Simulation summary

| crystal | symmetry | system | method | remark | maximum zone-center phonon frequency (no LO-TO splitting) [cm⁻¹] |
|---|---|---|---|---|---|
| Cd<sub>5</sub>OSe<sub>4</sub> | I-4m2 | - | GGA-PBEsol | without LO-TO splitting | 340 |
| Pb<sub>4</sub>Se<sub>2</sub>SnTe<sub>3</sub> | R3m | - | GFN1-xTB (tight binding) | without LO-TO splitting | 200 |
| YGaH<sub>6</sub> (yttrium gallium hydride) | R-3m | - | PET-OMAD-S (machine-learned potential) | without LO-TO splitting | 1543 |
| CaZrGeO5 | C2/c | +1.6% biaxial strain in the (001) plane, other dimensions held | GGA-PBEsol | without LO-TO splitting | 823 |
| RbBa<sub>2</sub>TlI<sub>6</sub> (rubidium barium thallium iodide) | R3 | - | r²SCAN | without LO-TO splitting | 100 |
| Li2AgSn | F-43m | - | r²SCAN | without LO-TO splitting | 332 |
| Sr2LuWO6 | C2/m | - | PET-OMAD-S (machine-learned potential) | without LO-TO splitting | 758 |
| HfTiO<sub>4</sub> (hafnium titanium oxide) | I4<sub>1</sub>md | - | PET-OMat-S+D3(BJ) (machine-learned potential) | without LO-TO splitting | 800 |